Simulation summary

Q: What does r2SCAN+D3(BJ) give for Mo3PtS7Te (Pm) (+2.4% uniaxial strain along [100])?
A: The energy relative to the unstrained cell is 5.164 meV/atom and the uniaxial stress, positive in tension is 3.509 GPa.

Q: What does PET-OMat-S+D3(BJ) (machine-learned potential) give for OsCl4 (Cmmm) (-1% biaxial strain in the (001) plane)?
A: The energy relative to the unstrained cell is 0.654 meV/atom and the mean in-plane stress, positive in tension is -0.467 GPa.

Task: estimate the mBEEF result for 4H hexagonal Ag ([0001] axis strained uniaxially by -2%) (remark: doubtful: the k-mesh, or the interpolation on it, may be too coarse).
Answer: energy relative to the unstrained cell 2.101 meV/atom and uniaxial stress, positive in tension -1.959 GPa

Task: estimate the PET-OMat-S (machine-learned potential) result for ZnRuY2C (#123) (+2% equibiaxial strain in (100)).
Answer: energy relative to the unstrained cell 14.09 meV/atom and mean in-plane stress, positive in tension 5.652 GPa

Task: estimate the PET-OMat-S (machine-learned potential) result for Ni5Fe (#65) ([001] axis strained uniaxially by +1.5%).
Answer: energy relative to the unstrained cell 1.251 meV/atom and uniaxial stress, positive in tension 2.478 GPa

Task: estimate the r2SCAN result for Hg5MgS2Te4 (#156) (+1.2% equibiaxial strain in (0001)).
Answer: energy relative to the unstrained cell 2.097 meV/atom and mean in-plane stress, positive in tension 0.881 GPa

Task: estimate the TM result for body-centered tetragonal In ([001] axis strained uniaxially by +1%) (remark: doubtful: the k-mesh, or the interpolation on it, may be too coarse).
Answer: energy relative to the unstrained cell 0.345 meV/atom and uniaxial stress, positive in tension 0.677 GPa

Task: estimate the PET-OMat-S (machine-learned potential) result for Ni6Sc2B (#225) ([110] axis strained uniaxially by +1.6%).
Answer: energy relative to the unstrained cell 0.940 meV/atom and uniaxial stress, positive in tension 1.504 GPa

Task: estimate the PET-OMat-S (machine-learned potential) result for Sc4InN5 (#87) (-1.5% equibiaxial strain in (001)).
Answer: energy relative to the unstrained cell 6.577 meV/atom and mean in-plane stress, positive in tension -6.149 GPa

Task: estimate the PBEsol result for Ag3PS4 (#121) (-3% biaxial (001) strain at constant perpendicular cell length).
Answer: energy relative to the unstrained cell 18.54 meV/atom and mean in-plane stress, positive in tension -5.016 GPa

Q: What does r2SCAN give for Zr4N3 (R3m) (+1.6% biaxial strain in the (0001) plane, other dimensions held)?
A: The energy relative to the unstrained cell is 9.806 meV/atom and the mean in-plane stress, positive in tension is 6.997 GPa.

Q: What does rev-vdW-DF2 give for Hf3Br2Cl4 (#156) (-2.25% equibiaxial strain in (0001)) (remark: doubtful: two programs disagree under rev-vdW-DF2)?
A: The energy relative to the unstrained cell is 12.95 meV/atom.

Task: estimate the PBEsol result for CsBrF6 (#166) ([0001] axis strained uniaxially by +3%).
Answer: energy relative to the unstrained cell 0.644 meV/atom and uniaxial stress, positive in tension 0.371 GPa

Task: estimate the LDA result for BaKP (#216) (+2.4% biaxial (110) strain at constant perpendicular cell length).
Answer: energy relative to the unstrained cell 8.581 meV/atom and mean in-plane stress, positive in tension 1.597 GPa

Task: estimate the MACE-MPA-0 (machine-learned potential) result for Y5C (#166) ([1-100] axis strained uniaxially by -1.2%).
Answer: energy relative to the unstrained cell 1.065 meV/atom and uniaxial stress, positive in tension -1.025 GPa

Task: estimate the SevenNet-l3i5 (machine-learned potential) result for WTiO5 (#38) (-3% biaxial (010) strain at constant perpendicular cell length).
Answer: energy relative to the unstrained cell 40.61 meV/atom and mean in-plane stress, positive in tension -17.14 GPa